Simulation summary

- dried amorphous SiO2, with strained, exposed Si and 1.4 free OH per nm², C atom (in C6H15O3Si; bonded to 2 H, O and C; one of 3 alike) of reacted Si(OEt)4 (split into C6H15O3Si (on O) and C2H5O (on Si)), coverage 0.69 per nm²: r2SCAN ΔSCF on r2SCAN+rVV10 geometries (remark: not checked against measurements; one small patch, and a learned potential made the glass; the surface is metastable, as it has a lower form; other products may be lower) core-level C 1s binding-energy shift (relative to C bonded to 2 H, O and C in gaseous Si(OEt)4) 0.34 eV, initial-state part of the C 1s shift (relative to C bonded to 2 H, O and C in gaseous Si(OEt)4) 0.97 eV, final-state (screening) part of the C 1s shift (relative to C bonded to 2 H, O and C in gaseous Si(OEt)4) -0.63 eV